Simulation summary

Zr₂C in R3̄m, No. 166 was studied in r2SCAN, where its unscreened Drude plasma energy equals 3.92 eV, its lowest principal unscreened plasma frequency equals 3.02 eV, its lowest bulk plasmon energy equals 16.42 eV, its fraction of incident sunlight absorbed by an opaque specimen equals 49 %, its luminous transmittance of a 10 nm thick film equals 38 % and its energy width ΔE of the hyperbolic window equals 0.00 eV.

Within r2SCAN, Sr2PdGa10 in I4/mmm is found to have an unscreened Drude plasma energy of 4.92 eV, a lowest principal unscreened plasma frequency of 2.88 eV, a lowest bulk plasmon energy of 13.26 eV, a −ε′/ε″ (633 nm) of 0.05, a fraction of incident sunlight absorbed by an opaque specimen of 36 % and a luminous transmittance of a 10 nm thick film of 20 %.

Within r2SCAN, La₂Zn₃ in Fdd2, No. 43 is found to have an unscreened Drude plasma energy of 2.44 eV, a lowest principal unscreened plasma frequency of 2.12 eV, a lowest bulk plasmon energy of 11.73 eV, a −ε′/ε″ (633 nm) of 0.50, a fraction of incident sunlight absorbed by an opaque specimen of 33 % and a luminous transmittance of a 10 nm thick film of 24 %.

Within r2SCAN, La₂Ni₄SbP₃ in P4̄m2, No. 115 is found to have an unscreened Drude plasma energy of 3.39 eV, a lowest principal unscreened plasma frequency of 2.71 eV, a lowest bulk plasmon energy of 16.09 eV, a fraction of incident sunlight absorbed by an opaque specimen of 48 %, a luminous transmittance of a 10 nm thick film of 29 % and an energy width ΔE of the hyperbolic window of 0.00 eV.

Within r2SCAN, La₂Pt₄InSi₃ in P4̄m2, No. 115 is found to have an unscreened Drude plasma energy of 4.33 eV, a lowest principal unscreened plasma frequency of 2.28 eV, a lowest bulk plasmon energy of 14.76 eV, a −ε′/ε″ (633 nm) of 0.22, a fraction of incident sunlight absorbed by an opaque specimen of 42 % and a luminous transmittance of a 10 nm thick film of 36 %.

Ti2Ta6W in P-3m1 was studied in r2SCAN, where its unscreened Drude plasma energy equals 4.46 eV, its lowest principal unscreened plasma frequency equals 4.39 eV, its lowest bulk plasmon energy equals 21.10 eV, its −ε′/ε″ (633 nm) equals 0.42, its fraction of incident sunlight absorbed by an opaque specimen equals 34 % and its luminous transmittance of a 10 nm thick film equals 36 %.

YScIrPd in F4̄3m, No. 216 was studied in r2SCAN, where its unscreened Drude plasma energy equals 5.62 eV, its lowest bulk plasmon energy equals 12.10 eV, its −ε′/ε″ (633 nm) equals 0.60, its fraction of incident sunlight absorbed by an opaque specimen equals 41 %, its luminous transmittance of a 10 nm thick film equals 40 % and its ⟨ε2^inter⟩ (800–2500 nm) equals 25.

Within r2SCAN+rVV10, Nb₂PdSe₄S₂ in C2/m, No. 12 is found to have an unscreened Drude plasma energy of 1.91 eV, a lowest principal unscreened plasma frequency of 0.35 eV, a lowest bulk plasmon energy of 20.28 eV, a fraction of incident sunlight absorbed by an opaque specimen of 63 %, a luminous transmittance of a 10 nm thick film of 36 % and an energy width ΔE of the hyperbolic window of 0.32 eV.

Within r2SCAN+rVV10, BaBi₂ in C2/m, No. 12 is found to have an unscreened Drude plasma energy of 3.37 eV, a lowest principal unscreened plasma frequency of 1.47 eV, a lowest bulk plasmon energy of 10.57 eV, a fraction of incident sunlight absorbed by an opaque specimen of 50 %, a luminous transmittance of a 10 nm thick film of 34 % and an energy width ΔE of the hyperbolic window of 0.00 eV.

Within r2SCAN, Ti₃Co₂Pt in P4/mmm, No. 123 is found to have an unscreened Drude plasma energy of 4.07 eV, a lowest principal unscreened plasma frequency of 2.78 eV, a lowest bulk plasmon energy of 14.71 eV, a fraction of incident sunlight absorbed by an opaque specimen of 46 %, a luminous transmittance of a 10 nm thick film of 24 % and an energy width ΔE of the hyperbolic window of 0.00 eV.

Within r2SCAN, Mg₂CuGa₆ in C2/m, No. 12 is found to have an unscreened Drude plasma energy of 7.70 eV, a lowest principal unscreened plasma frequency of 6.41 eV, a lowest bulk plasmon energy of 13.92 eV, a −ε′/ε″ (633 nm) of 1.1, a fraction of incident sunlight absorbed by an opaque specimen of 19 % and a luminous transmittance of a 10 nm thick film of 13 %.

Within r2SCAN+rVV10, CaTiSe₃ in P6₃/mmc, No. 194 is found to have an unscreened Drude plasma energy of 1.81 eV, a lowest principal unscreened plasma frequency of 1.61 eV, a lowest bulk plasmon energy of 9.80 eV, a fraction of incident sunlight absorbed by an opaque specimen of 64 %, a luminous transmittance of a 10 nm thick film of 52 % and an energy width ΔE of the hyperbolic window of 0.00 eV.